DFT results

- InGaZnO4 (amorphous), Zn atom (neighbours O at 1.89, 1.89 and 1.98 Å; H at 1.70 Å; nearest metal Ga at 3.12 Å; 1.7 Å from the defect) at interstitial H (charge 0; as H on metal; nearest metals Zn at 1.7 Å, Zn at 1.7 Å, Ga at 3.1 Å, Ga at 3.2 Å and Zn at 3.4 Å): DFT-r2SCAN (remark: a learned potential made the glass; the structure isn't a minimum in HSE06; this form is never the stable one in HSE06) s-projected atomic spin population (PAW sphere) -0.007 electrons, np↑ − np↓ within the atomic PAW sphere 0.012 electrons, nd↑ − nd↓ in the atom's PAW sphere 0.055 electrons